DFT results

crystal  space group  system  measured  theory  remark  result
Ag2YSr  P4/mmm  at the lattice parameters of SrCaAg2  -  r²SCAN  -  phonon-induced electrical resistivity parallel to the basal plane at room temperature 21.50 μΩ cm; c-axis resistivity due to electron-phonon scattering at room temperature 25.22 μΩ cm; electron-phonon coupling constant λ 0.440; electron mean free path λ (300 K) 5.963 nm
In5AgY  P4/mmm  -  -  r²SCAN  -  phonon-induced electrical resistivity parallel to the basal plane at room temperature 18.02 μΩ cm; c-axis resistivity due to electron-phonon scattering at room temperature 26.91 μΩ cm; electron-phonon coupling constant λ 0.593; electron mean free path λ (300 K) 7.233 nm
D022 Ni3Nb  -  -  -  r²SCAN  -  phonon-induced electrical resistivity parallel to the basal plane at room temperature 9.442 μΩ cm; c-axis resistivity due to electron-phonon scattering at room temperature 16.59 μΩ cm; electron-phonon coupling constant λ 0.176; electron mean free path λ (300 K) 12.95 nm
AlVW  P3m1  -  -  r²SCAN  -  phonon-induced electrical resistivity parallel to the basal plane at room temperature 12.37 μΩ cm; c-axis resistivity due to electron-phonon scattering at room temperature 18.49 μΩ cm; electron-phonon coupling constant λ 0.188; electron mean free path λ (300 K) 14.03 nm
SnZr2N  P6_3/mmc  -  -  r²SCAN  -  phonon-induced electrical resistivity parallel to the basal plane at room temperature 15.73 μΩ cm; c-axis resistivity due to electron-phonon scattering at room temperature 48.17 μΩ cm; electron-phonon coupling constant λ 0.530; electron mean free path λ (300 K) 6.323 nm
Ti2SbP  P6_3/mmc  -  -  GGA-PBEsol  -  phonon-induced electrical resistivity parallel to the basal plane at room temperature 31.06 μΩ cm; c-axis resistivity due to electron-phonon scattering at room temperature 23.90 μΩ cm; electron-phonon coupling constant λ 0.123; electron mean free path λ (300 K) 13.16 nm
Zn3Pt2Nb  P4/mmm  at the lattice parameters of NbNi2Zn3  -  GGA-PBEsol  -  phonon-induced electrical resistivity parallel to the basal plane at room temperature 7.530 μΩ cm; c-axis resistivity due to electron-phonon scattering at room temperature 10.41 μΩ cm; electron-phonon coupling constant λ 0.224; electron mean free path λ (300 K) 23.34 nm
SrSi  R-3m  -  -  r²SCAN  -  phonon-induced electrical resistivity parallel to the basal plane at room temperature 11.33 μΩ cm; c-axis resistivity due to electron-phonon scattering at room temperature 159.7 μΩ cm; electron-phonon coupling constant λ 0.390; electron mean free path λ (300 K) 14.48 nm
Hf3CN2  P-62m  -  -  GGA-PBEsol  doubtful  phonon-induced electrical resistivity parallel to the basal plane at room temperature 85.90 μΩ cm; c-axis resistivity due to electron-phonon scattering at room temperature 53.08 μΩ cm; electron-phonon coupling constant λ 1.348; electron mean free path λ (300 K) 1.421 nm
Ir3Si2  P-3m1  -  -  r²SCAN  -  phonon-induced electrical resistivity parallel to the basal plane at room temperature 3.528 μΩ cm; c-axis resistivity due to electron-phonon scattering at room temperature 5.081 μΩ cm; electron-phonon coupling constant λ 0.170; electron mean free path λ (300 K) 34.79 nm
Al3NiCa3Si2  P-62m  -  -  r²SCAN  -  phonon-induced electrical resistivity parallel to the basal plane at room temperature 32.58 μΩ cm; c-axis resistivity due to electron-phonon scattering at room temperature 54.12 μΩ cm; electron-phonon coupling constant λ 0.368; electron mean free path λ (300 K) 7.707 nm
Ga2HfMg  P4/mmm  -  -  r²SCAN  -  phonon-induced electrical resistivity parallel to the basal plane at room temperature 11.06 μΩ cm; c-axis resistivity due to electron-phonon scattering at room temperature 9.314 μΩ cm; electron-phonon coupling constant λ 0.286; electron mean free path λ (300 K) 13.90 nm
NiZr2Y  P4mm  -  -  r²SCAN  -  phonon-induced electrical resistivity parallel to the basal plane at room temperature 39.20 μΩ cm; c-axis resistivity due to electron-phonon scattering at room temperature 70.78 μΩ cm; electron-phonon coupling constant λ 0.464; electron mean free path λ (300 K) 3.663 nm
LiNiP  P4/nmm  on the lattice of RhNiP  -  GGA-PBEsol  -  phonon-induced electrical resistivity parallel to the basal plane at room temperature 18.31 μΩ cm; c-axis resistivity due to electron-phonon scattering at room temperature 24.86 μΩ cm; electron-phonon coupling constant λ 0.460; electron mean free path λ (300 K) 4.380 nm
MgAg2Zn  P4/mmm  -  -  r²SCAN  -  phonon-induced electrical resistivity parallel to the basal plane at room temperature 5.216 μΩ cm; c-axis resistivity due to electron-phonon scattering at room temperature 5.472 μΩ cm; electron-phonon coupling constant λ 0.334; electron mean free path λ (300 K) 17.99 nm
Zn2Sr3K  P4mm  -  -  r²SCAN  -  phonon-induced electrical resistivity parallel to the basal plane at room temperature 44.53 μΩ cm; c-axis resistivity due to electron-phonon scattering at room temperature 54.98 μΩ cm; electron-phonon coupling constant λ 0.433; electron mean free path λ (300 K) 5.272 nm
PtMg2Sr  R3m  -  -  r²SCAN  -  phonon-induced electrical resistivity parallel to the basal plane at room temperature 15.89 μΩ cm; c-axis resistivity due to electron-phonon scattering at room temperature 31.95 μΩ cm; electron-phonon coupling constant λ 0.402; electron mean free path λ (300 K) 8.218 nm
NbZr4ScSi4  P4/m  -  -  r²SCAN  -  phonon-induced electrical resistivity parallel to the basal plane at room temperature 48.18 μΩ cm; c-axis resistivity due to electron-phonon scattering at room temperature 65.08 μΩ cm; electron-phonon coupling constant λ 0.418; electron mean free path λ (300 K) 3.771 nm
WZrSi  P-62m  -  -  GGA-PBEsol  doubtful  phonon-induced electrical resistivity parallel to the basal plane at room temperature 222.5 μΩ cm; c-axis resistivity due to electron-phonon scattering at room temperature 67.48 μΩ cm; electron-phonon coupling constant λ 1.157; electron mean free path λ (300 K) 1.435 nm
BaSrPdGa  R3m  -  -  r²SCAN  -  phonon-induced electrical resistivity parallel to the basal plane at room temperature 71.94 μΩ cm; c-axis resistivity due to electron-phonon scattering at room temperature 126.7 μΩ cm; electron-phonon coupling constant λ 0.729; electron mean free path λ (300 K) 2.584 nm
NiMg  R-3m  -  -  GGA-PBEsol  -  phonon-induced electrical resistivity parallel to the basal plane at room temperature 21.45 μΩ cm; c-axis resistivity due to electron-phonon scattering at room temperature 12.77 μΩ cm; electron-phonon coupling constant λ 0.405; electron mean free path λ (300 K) 6.935 nm
PtNb2Hf  P4_2/mmc  at the lattice parameters of TiNb2Pt  -  GGA-PBEsol  -  phonon-induced electrical resistivity parallel to the basal plane at room temperature 45.85 μΩ cm; c-axis resistivity due to electron-phonon scattering at room temperature 21.05 μΩ cm; electron-phonon coupling constant λ 0.379; electron mean free path λ (300 K) 5.137 nm
Al2AuZr  P4/mmm  at the lattice parameters of ZrAuGa2  -  GGA-PBEsol  -  phonon-induced electrical resistivity parallel to the basal plane at room temperature 16.47 μΩ cm; c-axis resistivity due to electron-phonon scattering at room temperature 13.46 μΩ cm; electron-phonon coupling constant λ 0.332; electron mean free path λ (300 K) 9.412 nm
Lu4C2SSe  P-6m2  at the lattice parameters of Sc4C2SSe  -  r²SCAN  doubtful  phonon-induced electrical resistivity parallel to the basal plane at room temperature 36.59 μΩ cm; c-axis resistivity due to electron-phonon scattering at room temperature 80.72 μΩ cm; electron-phonon coupling constant λ 0.129; electron mean free path λ (300 K) 20.62 nm
Zr3HfAl8  P3m1  -  -  GGA-PBEsol  doubtful  phonon-induced electrical resistivity parallel to the basal plane at room temperature 43.20 μΩ cm; c-axis resistivity due to electron-phonon scattering at room temperature 39.84 μΩ cm; electron-phonon coupling constant λ 0.170; electron mean free path λ (300 K) 10.32 nm
Cu3Ni  I4/mmm  -  Cu0.75Ni0.25 (alloy, Fm-3m): resistivity 30.6 μΩ cm (polycrystal, 293 K, annealed, nominal composition)  GGA-PBEsol  -  phonon-induced electrical resistivity parallel to the basal plane at room temperature 2.467 μΩ cm; c-axis resistivity due to electron-phonon scattering at room temperature 2.020 μΩ cm; electron-phonon coupling constant λ 0.081; electron mean free path λ (300 K) 36.74 nm
WB  I41/amd  on the lattice of VB  unstrained WB (β, Cmcm): resistivity 86 μΩ cm; unstrained WB (β, orthorhombic Bf CrB-type, Cmcm): resistivity 25 μΩ cm  GGA-PBEsol  -  phonon-induced electrical resistivity parallel to the basal plane at room temperature 7.471 μΩ cm; c-axis resistivity due to electron-phonon scattering at room temperature 9.962 μΩ cm; electron-phonon coupling constant λ 0.344; electron mean free path λ (300 K) 12.48 nm
Mo6NbHf  P4/mmm  -  -  r²SCAN  -  phonon-induced electrical resistivity parallel to the basal plane at room temperature 6.612 μΩ cm; c-axis resistivity due to electron-phonon scattering at room temperature 6.403 μΩ cm; electron-phonon coupling constant λ 0.321; electron mean free path λ (300 K) 12.48 nm
Cu2Sc3Mg  P4/mmm  at the lattice parameters of MgSc3Ru2  -  r²SCAN  -  phonon-induced electrical resistivity parallel to the basal plane at room temperature 32.31 μΩ cm; c-axis resistivity due to electron-phonon scattering at room temperature 38.83 μΩ cm; electron-phonon coupling constant λ 0.453; electron mean free path λ (300 K) 4.504 nm
CuIrBa2  R3m  -  -  GGA-PBEsol  doubtful  phonon-induced electrical resistivity parallel to the basal plane at room temperature 32.46 μΩ cm; c-axis resistivity due to electron-phonon scattering at room temperature 14.38 μΩ cm; electron-phonon coupling constant λ 0.084; electron mean free path λ (300 K) 26.40 nm
AuTa  P4/mmm  -  -  r²SCAN  -  phonon-induced electrical resistivity parallel to the basal plane at room temperature 10.74 μΩ cm; c-axis resistivity due to electron-phonon scattering at room temperature 17.88 μΩ cm; electron-phonon coupling constant λ 0.447; electron mean free path λ (300 K) 7.317 nm
CuCdPt2  P4mm  -  -  r²SCAN  doubtful  phonon-induced electrical resistivity parallel to the basal plane at room temperature 5.785 μΩ cm; c-axis resistivity due to electron-phonon scattering at room temperature 8.496 μΩ cm; electron mean free path λ (300 K) 14.12 nm